Tl3OI (#194) / HSE06 / calculated Eg 1.8 eV